- single oxygen vacancy near the interface between (100)-oriented orthorhombic HfO₂ and the amorphous SiO₂ beneath it, at a depth of 1.9 Å in amorphous SiO₂ from interface 1, 2-fold coordinated by Si: TASK (remark: one site in one model; the defect moves or rebonds away from this site; not converged with the cell's size; the same calculation in HSE06 missed its lab check) thermodynamic transition level (+2/0) with respect to the valence band maximum of orthorhombic HfO₂ 1.92 eV